First-principles data

| compound | symmetry | theory | result |
|---|---|---|---|
| CrLuO₆Sr₃ | R3̄c | r²SCAN+U | ΔE_hull 0.0 meV/atom; theoretical density 6.35 g cm⁻³ |
| Nb₃Se₂ | I4/mmm | r²SCAN+rVV10 | G 46.3 GPa; Young's modulus (Y) 116 GPa; Poisson ratio (ν) 0.25; theoretical density 7.42 g cm⁻³; bulk modulus (K) 53.6 GPa; universal anisotropy 6.3 |
| C17H17NO4Zn | C2 | r²SCAN+rVV10 | G 4.9 GPa; Young's modulus (Y) 13.0 GPa; Poisson ratio (ν) 0.32; theoretical density 1.58 g cm⁻³; bulk modulus (K) 11.6 GPa; universal anisotropy 1.9 |
| NaO₄V₂ | C2/c | r²SCAN+U | occupation n_3d per V atom 3.0; mean energy of the filled vanadium 3d states measured from the valence band edge -3.46 eV; occupation n_2p per O atom 5.0; mean energy of the filled oxygen 2p states measured from the valence band edge -4.47 eV |